Calculated properties

A neutral vacancy on the Ni sublattice (site 2 of 3) in Ni5Ga6 (C2/m) (calculated in a cell of 33 atoms) was studied in DFT-HSE06, where its N(E) within ~0.4 eV of EF equals 0.296 states/eV per atom. Within DFT-PBEsol, Au2Zn2In (I4/mmm) is found to have a mean atomic volume of 18 A^3/atom. Zr3GaN (Cmcm) was studied in DFT-r2SCAN, where its lattice constant a equals 3.397 Å, its length of lattice vector b equals 11.42 Å, its length of lattice vector c equals 8.846 Å, its crystallographic density Dx equals 6.918 g/cc, its average nearest-neighbor distance equals 2.382 Å and its shortest interatomic distance equals 2.272 Å. Within DFT-r2SCAN, Se substituting for P in MoPAs (C2/m) (1 in 12) is found to have a lattice constant a of 8.823 Å, a length of lattice vector b of 3.274 Å, a length of lattice vector c of 7.633 Å, a doped-site bond distance d_avg, averaged over the 6 nearest neighbours of 2.623 Å and a relative change in volume per atom of 0.930 %. A Si-for-As substitution in InGa5P4As2 (C222) (substitution level 1/4) was studied in DFT (LDA) (remark: doubtful: it includes the strain energy of another functional's geometry), where its substitutional energy equals 1.4 eV. Within evGW@r²SCAN, monoclinic indium vanadate (C2/m) is found to have a computed largest eigenvalue gap in the neighborhood of the Fermi level of 6.058 eV and a computed occupied-unoccupied gap of 6.058 eV. Within r²SCAN+D3(BJ), a neutral I vacancy (site 2 of 2) in I (P2/c) (32-atom cell, from the pure elements) (remark: doubtful: it includes the strain energy of another functional's geometry) is found to have a formation energy E_f of 1.3 eV. TiV3 (P4/nmm) was studied in PET-MAD-S 1.6 (machine-learned potential), where its mean atomic volume equals 14 A^3/atom. Within DFT-r2SCAN, a Cd-for-In substitution in Au3Ag7In2 (P2/m) (substitution level 1/4) is found to have a N(E) within ~0.4 eV of EF of 0.302 states/eV per atom. The (101) surface of Co2CuAl3 (P4/mmm) (13.4 Å film) was studied in DFT-HSE06, where its computed Eg equals 0.0 eV. The (100) surface of MnAuO3 (P21/m) (4.4 Å film) was studied in HISS (remark: not the ground state), where its ionization potential (IP) equals 8.7 eV. The (0001) surface of Au (R-3m) (4.8 Å film) was studied in PBEsol+D3(BJ) (remark: doubtful), where its work function φ equals 5.7 eV. Measurements on Au (phase not stated) find a work function of 5.1 eV (measured in UHV). Cu substituting for Pb in BaPbHf2O6 (Amm2) (1 in 4) was studied in DFT-PBEsol, where its computed occupied-unoccupied gap equals 0.792 eV. Within DFT-PBEsol, a neutral vacancy on the Ga sublattice in Sc4Ru2NiGa (R-3m) (pure-element reservoirs, 32-atom supercell) is found to have a formation energy E_f of 1.6 eV. Within r²SCAN+D3(BJ)+SOC, an ultrathin sheet of RaGa2Br6 (R3) (2-layer-thick film) is found to have a CBM effective mass of 1.03 m_e. Within r²SCAN+D3(BJ), an ultrathin sheet of Sn2SSe3 (P-1) (thickness 1 layer) is found to have a computed Eg of 1.2 eV.